DFT results

Within r²SCAN, Bi2FeNb6 (No. 189) is found to have a mean density of states in a window of roughly ±0.2 eV centred on E_F of 0.727 states/eV per atom.

Within HISS, Co4IrZr (No. 216) (+0.5% uniaxial strain along [001]) is found to have a mean density of states in a window of roughly ±0.2 eV centred on E_F of 0.235 states/eV per atom, a DOS spin polarization near E_F of -48.44 % and a maximum spin magnetic moment on a single atom of 2.243 μB.

Y2Ni3 (Cmce) was studied in OFR2, where its mean density of states in a window of roughly ±0.2 eV centred on E_F equals 0.721 states/eV per atom.

CaGeNi2Si (No. 129) was studied in HISS, where its mean density of states in a window of roughly ±0.2 eV centred on E_F equals 0.325 states/eV per atom, its isotropic shear modulus μ (Hill approximation) equals 55.18 GPa, its modulus of elasticity (Hill average) equals 143.0 GPa, its elastic stiffness constant C11 equals 212.8 GPa, its elastic stiffness constant C13 equals 91.16 GPa and its elastic stiffness constant C33 equals 168.4 GPa.

Within BEEF-vdW, FePtNi4 (C2/m) (+3.6% shear strain between [001] and [010]) is found to have a mean density of states in a window of roughly ±0.2 eV centred on E_F of 0.811 states/eV per atom, a DOS spin polarization near E_F of -60.52 % and a maximum spin magnetic moment on a single atom of 2.851 μB.

Within r²SCAN, Mn4Ni5 (I4/mmm) (-1.5% biaxial strain in the (001) plane) (remark: not the ground state) is found to have a mean density of states in a window of roughly ±0.2 eV centred on E_F of 0.620 states/eV per atom, a DOS spin polarization near E_F of -47.42 % and a maximum spin magnetic moment on a single atom of 3.683 μB.

F6NiOs (No. 148) was studied in AM05, where its mean density of states in a window of roughly ±0.2 eV centred on E_F equals 0.480 states/eV per atom, its DOS spin polarization near E_F equals -99.23 % and its maximum spin magnetic moment on a single atom equals 1.603 μB.

Within r²SCAN, Al3Ru7 (No. 12) (at 4 GPa) is found to have a mean density of states in a window of roughly ±0.2 eV centred on E_F of 0.700 states/eV per atom.

Within rev-vdW-DF2, Pt2ZnGe2 (P-3m1) (at 4 GPa) is found to have a mean density of states in a window of roughly ±0.2 eV centred on E_F of 0.414 states/eV per atom.

Within PBEsol, B20 PtAl (P213) (+0.5% uniaxial strain along [110]) is found to have a mean density of states in a window of roughly ±0.2 eV centred on E_F of 0.203 states/eV per atom, a strain energy per atom of 0.242 meV/atom and a σ (uniaxial, tension positive) of 1.046 GPa.

Ba2AgHg4Sb3 (P-4m2) was studied in HSE06 (remark: doubtful), where its mean density of states in a window of roughly ±0.2 eV centred on E_F equals 0.248 states/eV per atom.

Within r²SCAN+D4, Al4AsNP2 (No. 25) is found to have a mean density of states in a window of roughly ±0.2 eV centred on E_F of 0.013 states/eV per atom.

Within HSE06, MnO6Pb2Pt (No. 148) is found to have a mean density of states in a window of roughly ±0.2 eV centred on E_F of 0.119 states/eV per atom, a DOS spin polarization near E_F of 87.52 % and a maximum spin magnetic moment on a single atom of 3.316 μB.

Ga2Sb2Se3Te3 (No. 44) (on the lattice of Sc2Sb2Se3Te3) was studied in PBEsol, where its mean density of states in a window of roughly ±0.2 eV centred on E_F equals 0.514 states/eV per atom.

ordered Ti0.25Zr0.75Rh (No. 47) (on the lattice of TiZr3Co4) was studied in WC, where its mean density of states in a window of roughly ±0.2 eV centred on E_F equals 0.861 states/eV per atom.

Within PBEsol, CoHg4Y5 (No. 123) is found to have a mean density of states in a window of roughly ±0.2 eV centred on E_F of 0.886 states/eV per atom, a DOS spin polarization near E_F of -4.67 % and a maximum spin magnetic moment on a single atom of 0.951 μB.

AsPdRh (No. 129) was studied in vdW-DF-cx, where its mean density of states in a window of roughly ±0.2 eV centred on E_F equals 0.147 states/eV per atom.

LuN2Zr (No. 123) was studied in HSE06, where its mean density of states in a window of roughly ±0.2 eV centred on E_F equals 0.166 states/eV per atom and its average Fermi velocity equals 11.31 10⁵ m/s.

Within r²SCAN, Nb2O6SnSr (No. 160) (at 4 GPa) is found to have a mean density of states in a window of roughly ±0.2 eV centred on E_F of 0.144 states/eV per atom.

Within PBEsol+SOC, Br6MgV (No. 148) (+3% biaxial strain in the (0001) plane) is found to have a mean density of states in a window of roughly ±0.2 eV centred on E_F of 0.650 states/eV per atom, a maximum spin magnetic moment on a single atom of 1.246 μB and a maximum absolute local orbital moment of 0.101 μB.

AlCu3Ir4 (No. 139) was studied in r²SCAN, where its mean density of states in a window of roughly ±0.2 eV centred on E_F equals 1.277 states/eV per atom, its isotropic shear modulus μ (Hill approximation) equals 90.61 GPa, its modulus of elasticity (Hill average) equals 243.2 GPa, its elastic stiffness constant C11 equals 421.7 GPa, its elastic stiffness constant C12 equals 120.5 GPa and its elastic stiffness constant C13 equals 230.4 GPa.

GaIr2U2 (No. 127) was studied in PBEsol, where its mean density of states in a window of roughly ±0.2 eV centred on E_F equals 1.879 states/eV per atom, its DOS spin polarization near E_F equals 30.39 % and its maximum spin magnetic moment on a single atom equals 0.311 μB.

Within r²SCAN, AgBiNi3Pb2 (No. 8) (on the lattice of Ni3AgSn2Bi) is found to have a mean density of states in a window of roughly ±0.2 eV centred on E_F of 0.515 states/eV per atom.

Within GAM, Au2LaLi2 (No. 139) is found to have a mean density of states in a window of roughly ±0.2 eV centred on E_F of 0.748 states/eV per atom.

L12 Pd3Ti (No. 221) (-3.6% uniaxial strain along [111]) was studied in HSE06, where its mean density of states in a window of roughly ±0.2 eV centred on E_F equals 0.259 states/eV per atom, its average Fermi velocity equals 3.870 10⁵ m/s, its strain energy per atom equals 19.10 meV/atom and its σ (uniaxial, tension positive) equals -11.51 GPa.

Within rMS-RPBEl, Hg2SnS2Te (I4/mmm) is found to have a mean density of states in a window of roughly ±0.2 eV centred on E_F of 0.268 states/eV per atom.

Within r²SCAN+rVV10, Rh7V (No. 187) (on the lattice of VCo7) is found to have a mean density of states in a window of roughly ±0.2 eV centred on E_F of 0.807 states/eV per atom.

Co5Ti3 (No. 65) (+0.5% uniaxial strain along [001]) was studied in r²SCAN, where its mean density of states in a window of roughly ±0.2 eV centred on E_F equals 0.549 states/eV per atom, its DOS spin polarization near E_F equals 4.74 % and its maximum spin magnetic moment on a single atom equals 1.242 μB.

Within TM, PdTa4 (No. 69) is found to have a mean density of states in a window of roughly ±0.2 eV centred on E_F of 1.044 states/eV per atom.

Within PBEsol, Pb3Se2Te2Zn (No. 25) (on the lattice of Hg3ZnSe2Te2) is found to have a mean density of states in a window of roughly ±0.2 eV centred on E_F of 0.453 states/eV per atom.

Ni (nickel) was studied in PBEsol, where its mean density of states in a window of roughly ±0.2 eV centred on E_F equals 1.655 states/eV per atom, its average Fermi velocity equals 2.867 10⁵ m/s, its DOS spin polarization near E_F equals -79.80 %, its isotropic shear modulus μ (Hill approximation) equals 109.9 GPa, its modulus of elasticity (Hill average) equals 284.6 GPa and its elastic stiffness constant C11 equals 322.6 GPa. When it is measured, the shear modulus is 80 GPa, the Young's modulus is 207 GPa (fcc, average) and the C11 is 245 GPa (single crystal, 300 K).

Hg2Mg2S3Te (P4mm) (on the lattice of Hg2Cd2S3Te) was studied in PBEsol+D3(BJ), where its mean density of states in a window of roughly ±0.2 eV centred on E_F equals 0.182 states/eV per atom.